Calculated properties

According to HSE06, the point defect Na<sub>i</sub> in Al<sub>7</sub>BN<sub>8</sub> (Cm, monoclinic) (an ordered alloy) (remark: this charge state isn't settled) has a Na–N nearest-neighbour bond length for charge -3 of 2.03 angstrom.
According to HSE06, Na on In's site in InAl7N8 (Cm) (an ordered alloy) (remark: this charge state isn't settled) has a Na–N nearest-neighbour bond length for charge +1 of 2.17 angstrom, an off-centre displacement of the Na atom at charge +1 of 0.09 angstrom, a Na–N nearest-neighbour bond length for charge 0 of 2.14 angstrom and an off-centre displacement of the Na atom at charge 0 of 0.07 angstrom.